formula  space group  system  theory  enthalpy of solution of Cr substituting for W [eV]  enthalpy of solution of Cr substituting for W at the solubility limit [eV]  misfit volume of substitutional chromium on the tungsten sublattice [Å³]
HfW₇  Im-3m  Cr as a dilute alloying solute  r²SCAN  0.63  0.63  -3.6